Compound; Symmetry; Case; Functional; Remark; Formation enthalpy [eV]
GeSb2Se4; -; neutral vacant Se site (site 3 of 4) in a sheet, 28-atom cell, μi = μi(pure element); rev-vdW-DF2; -; 1.67
Mg4SSe2Te; Cm; neutral Li interstitial, 32-atom cell, from the pure elements; DFT-PBEsol; doubtful; 0.38